Calculations on Sr₂BiTaO₆ (R3̄, No. 148) with vdW-DF-cx yield a volume of 14.9 Å^3/atom.

With rev-vdW-DF2, we obtain for Ge3Si (R-3m) (+2% biaxial strain in the (0001) plane) a volume of 23.8 Å^3/atom.

Calculations on KBiO₂ (R3̄m, No. 166) (external pressure of 5 GPa) with r²SCAN yield a volume strain εV of -5.600 %.

With r²SCAN, we obtain for LaFeAl₂O₆ (Fm3̄m, No. 225) (remark: not the ground state) a highest spin magnetic moment among all atomic sites of 3.892 μ_B.

With GGA-PBEsol, we obtain for CsLi3O2 (P-3m1) (remark: doubtful) a harmonic mean of the directional hole effective masses of 4.747 m0.

With PBE0@PBE, we obtain for MgCdZn₂O₄ (Amm2, No. 38) (uniaxial [100] strain of +1%) a computed energy band gap of 2.98 eV.

Calculations on TiPt₃Si₄ (Pm, No. 6) (-1.5% (001) biaxial strain) with r²SCAN yield a first-shell Si bond distance (max.) of 2.762 Å and an out-of-plane strain ε⊥ for the (001) orientation of 1.593 %.

Calculations on InGa₂AlO₆ (R3, No. 146) with SevenNet-0 (machine-learned potential) yield a bulk modulus B0 of 185 GPa.